{"formula": "Cu3Ga2(SeO3)6", "sg": "P21/c", "case": "neutral Se vacancy, site 4e at 0.11 0.69 0.19, Se-rich", "xc": "r2SCAN meta-GGA", "remark": "ends as another defect, in which one O atom has moved into the empty site", "unrelaxed formation energy [eV]": 7.60, "change of net moment [μB]": 0.0}
{"formula": "Cu7Ag", "sg": "Fm-3m", "case": "dilute V solute", "xc": "r2SCAN meta-GGA", "remark": "it replaces Ag; with a chemical potential of 0.0 eV for the replaced atom", "heat of solution from its element [eV]": 0.17}